Computed values

- monoclinic ZrO2 (P21/c), Hf on Zr's site next to Si on Zr's site, charge -1, C1 symmetry: r2SCAN interatomic distance d_Si–O from the defect Si, averaged over 3 adjacent O atoms 1.672 angstrom, total spin moment m_spin 1 Bohr magnetons